## In₂GaPAs₂ (I-4m2)
DFT-HSE06 results
calculated E_g^dir: 0.964 eV

## CsCl-type MgAu, -2.4% uniaxial deformation along [001]
EAM (force field) results
energy difference ΔE with respect to the unstrained lattice: -0.848 meV per atom
uniaxial stress σ (positive in tension): 0.559 GPa

## TiAgGa₂ (P4/mmm)
DFT-PBEsol results
direction-averaged ρλ: 13.80 10⁻¹⁶ Ω m²
(ρλ)_ab: 17.32 10⁻¹⁶ Ω m²
ρλ along the c-axis: 9.805 10⁻¹⁶ Ω m²
Poisson's ratio (Voigt–Reuss–Hill average): 0.298
aggregate compressional wave velocity V_P: 4.985 km s⁻¹
shear sound speed (polycrystalline): 2.672 km s⁻¹

## SrHgO₂ (R-3m), biaxial ε_∥ = +0.75%, (0001) plane
DFT-PBE results
calculated E_gap: 2.35 eV

## niobium (Im-3m)
DFT-PBEsol results
a-axis length: 3.269 Å
crystal density: 8.832 g/cc
⟨d_NN⟩: 2.831 Å
mean nearest-neighbour (NN) distance of niobium for a coordination number of 8: 2.831 Å
experiment: a = 3.3 Å (293 K, X-ray diffraction), density = 8.55 g/cm³ (298 K)

## GaAlO₃ (R3m)
PET-OMat-S+D3(BJ) (machine-learned potential) results
atomic volume: 10.5 Å³ per atom

## ordered Hg₀.₅Zn₀.₅Se (R3m)
DFT-PBE results
lowest zone-centre optic mode frequency (negative when imaginary): 32.84 cm-1

## TiMo₃ (P4/mmm)
DFT-r2SCAN results
single-crystal elastic constant C13: 142.2 GPa
single-crystal elastic constant C33: 350.0 GPa
single-crystal elastic constant C44: 73.32 GPa
Drude plasma energy ħω_p averaged over directions: 7.158 eV
unscreened plasma energy in the basal plane: 7.392 eV
free-carrier plasma energy in the c direction: 6.665 eV